Simulation summary

- gallium arsenide, $\mathrm{Ga_{As}}$-$\mathrm{N_{As}}$ associate, charge +1, spin 1/2, about C1 symmetry, nucleus: As with 4 Ga at 2.45 to 2.47 Å, 3.83 Å from the atom with the most spin: hybrid DFT (HSE06) C$_Q$(⁷⁵As) 33.9 MHz, nuclear quadrupole coupling asymmetry η 0.35, ∫(ρ↑ − ρ↓) dV over the atom's Voronoi cell 0.045 electrons, N$_s$↑ − N$_s$↓ in the atom's PAW sphere 0.002 electrons, N$_p$↑ − N$_p$↓ in the atom's PAW sphere 0.024 electrons, atomic d spin population ρ$_d$ (PAW sphere) 0.001 electrons